Simulation summary

rhombohedral intermetallic V12Cr (space group #166)
functional: r²SCAN
stiffness coefficient c11: 246 GPa
stiffness coefficient c12: 114 GPa
stiffness coefficient c13: 119 GPa
stiffness coefficient c33: 226 GPa
stiffness coefficient c44: 43.0 GPa
stiffness coefficient c14: -1.6 GPa